DFT results

When the decomposition of *CH$_{3}$CH to *CH$_{3}$ and *CH over ScSi(010) terminated by both Sc and Si (lattice constants c < a < b) is calculated with rev-vdW-DF2, the carbon–carbon distance in the transition structure (bond being broken) is 2.16 Å, the magnitude of the imaginary vibrational wavenumber at the saddle point, slab kept rigid is 387 1/cm, the net Bader charge of the adsorbate at the transition state is -1.61 e and the ZPE correction to the forward barrier is -0.09 eV.

We ran rev-vdW-DF2 on the reaction CH3C* → CH3* + C* on Co/Si-terminated CoSi2(110) and found that its carbon–carbon distance in the transition structure (bond being broken) is 2.26 Å, its magnitude of the imaginary vibrational wavenumber at the saddle point, slab kept rigid is 246 1/cm, its net Bader charge of the adsorbate at the transition state is -1.85 e and its ZPE correction to the forward barrier is -0.08 eV.